Simulation summary

At the PBE0-D3(BJ)/SMD//B3LYP-D4 level, the wet-chemical oxidation of the Si-H bond of edge Si(OH)-H on an H-capped Si₁₀ cluster approximating a Si(100) surface, by H2O2 with added NH3, in water (nonconcerted oxidation, 3 additional explicit H₂O, 1 M preformed etchant complex) (remark: this method missed its lab check) shows a complexation free energy at 25 °C (reactant complex minus separated reactants) of 8.5 kJ/mol, a first transition-state free energy with respect to infinitely separated reactants (silicon–oxygen bond formation and hydrogen transfer, 25 °C) of 46.2 kJ/mol, a Gibbs energy of the addition intermediate at 25 °C measured from the isolated reactants of 35.4 kJ/mol, a ΔG(TS2) vs. separated reactants (O–H formation, Si–H and O–O scission, H transfer, 25 °C) of 66.1 kJ/mol and a G(product complex) − G(separated reactants) at 25 °C of -420.1 kJ/mol.